Computed values

With GW (G₀W₀@PBEsol), we obtain for the (11-20) MgCdSeTe surface in R3m, rhombohedral (6.6 Å film) a calculated band-gap energy of 3.5 eV.
Calculations on the (010) surface of Sr2Ni2Sn2N in C2/m (4.2 Å film) with HSE06 yield a calculated band-gap energy of 0.0 eV.
With LDA, we obtain for PtPdNi2Si2Ge2 in Pm, monoclinic a calculated band-gap energy of 0.0 eV.
Calculations on the (10-10) Sc3O surface in R-3c, rhombohedral (4.8 Å film) with r2SCAN yield a calculated band-gap energy of 0.0 eV.